First-principles data

compound  symmetry  case  method  result
Cl$_5$HSi$_2$  P2$_1$/c  P = 1.5 GPa  r²SCAN+D3(BJ)  lattice constant a 6.892 Å; lattice constant b 11.97 Å; lattice constant c 9.293 Å; density 2.121 g/cm³; mean distance to the nearest neighbour 1.893 Å; shortest distance from Cl to its first shell of neighbours 2.029 Å
Cd5OTe4  I-4m2  -  r²SCAN  lattice constant a 4.488 Å; lattice constant c 29.94 Å; density 5.993 g/cm³; mean distance to the nearest neighbour 2.672 Å; shortest distance from Te to its first shell of neighbours 2.816 Å; longest distance from Te to its first shell of neighbours 2.838 Å